Calculated properties

The etch step (*O)3Si(NH2) + HCl(g) → (*O)3SiCl + NH3(g) (HCl replacing NH2) on α-cristobalite SiO2(101) with 4.9 single silanols per nm² (1.63 nm² cell) was studied in HSE06-D3(BJ)//r2SCAN+rVV10 (remark: r2SCAN+rVV10 missed its lab check on barriers; a higher saddle may lie on the way; the saddle covers only a later part of the step), where its activation barrier (from the start of the path) equals 0.79 eV and its transition-state energy (relative to the separated reactants) equals -0.07 eV.